Calculated properties

formula  case  method  remark  result
RP-structured Sr2ZrO4  (001) film at -2% biaxial strain, space group Pbca, the ideal Ruddlesden-Popper cell's axes a ≤ b, single domain at 0 K and fixed strain  r²SCAN+rVV10 with PBEsol's Born charges and ε∞  not checked against measurements  secant permittivity along the film normal between ±1 MV/cm 14.5; induced OOP polarization at a bias field of 1 MV/cm 1.19 μC/cm²; stored energy density at an out-of-plane field of 1 MV/cm 0.60 J/cm³
layer of adsorbed C6H6 on β-Mo2N(001) with mixed Mo/N termination  surface cell area 1.08 nm²  rev-vdW-DF2  -  work function at an adsorbate density of 0.9 nm⁻² 3.86 eV; average Bader charge per adsorbate at a coverage of 0.9 nm⁻² -0.86 e; work function at an adsorbate density of 1.9 nm⁻² 3.79 eV; average Bader charge per adsorbate at a coverage of 1.9 nm⁻² -0.89 e
bare Cu(111)  reaction Ru(chd)(CO)3 → Ru(chd)(CO)2* + CO* (Ru(chd)(CO)3 = tricarbonyl(1,3-cyclohexadiene)ruthenium), 0.88 nm² cell  RPBE//r²SCAN+rVV10  not checked against measurements  reaction energy before product desorption, relative to the separated reactants 0.94 eV
regular gallium-oxygen bond near the interface of amorphous HfO2 on amorphous InGaZnO4  1.4 Å into the amorphous InGaZnO4 from interface 1, total charge 0, reaction: among the atoms of Ga-O + H2, a step that breaks Ga-H, Ga-H and O-H and forms Ga-H, Ga-H and O-H  r²SCAN + harmonic transition-state theory  one path at one site in one model; a more direct path may be much lower; only H's modes are counted; no tunnelling; not checked against measurements  forward H/D kinetic isotope effect at 125 °C 2.0; forward H/D kinetic isotope effect at 400 °C 1.6; ratio of reverse rate constants for H and D, kr(H)/kr(D), at 125 °C 2.4; ratio of reverse rate constants for H and D, kr(H)/kr(D), at 400 °C 1.8